Computed values

r2SCAN+rVV10 run on tetragonal Sr4GeSe5 in I4 finished: bulk elastic modulus = 45 GPa
r2SCAN+rVV10 run on BaTeSe3 in P21/m finished: average Bader volume of Ba = 27.9 Å3, average Bader volume of Te = 26.9 Å3, average Bader volume of Se = 34.2 Å3
r2SCAN+rVV10 run on LiAgPbCl6 in P-31c finished: calculated band-gap energy = 0.57 eV
r2SCAN shifted to the HSE06 gap run on delta1-LiZnPO4 finished: photon energy hν at the 1 per micron onset of direct absorption = 7.23 eV, calculated absorption onset relative to the band gap = 0.97 eV, photon energy hν at the 10 per micron onset of direct absorption = 7.70 eV, coefficient of direct absorption for 589 nm light = 0.00 per μm, ideal PCE at 0.5 μm absorber thickness (direct transitions only) = 0.0 %